[r2SCAN+D3(BJ)] orthorhombic TaNbMo2S8 (space group Pmm2), neutral point defect S_i, 24-atom host supercell, chemical potentials taken from the elemental phases: formation enthalpy = 2.0 eV
[r2SCAN+SOC] tetragonal W3B2 (space group P4/mbm), neutral point defect V_W (4-fold site), W-rich limit, 30-atom supercell: formation enthalpy = 0.9 eV